DFT results

Task: estimate the r²SCAN+rVV10 result for K3NbS4 in I-43m.
Answer: effective mass of electrons 1.06 m0

Q: What does optPBE-vdW give for Ge2HfO7Sn in C2 (remark: doubtful)?
A: The effective mass of electrons is 2.01 m0.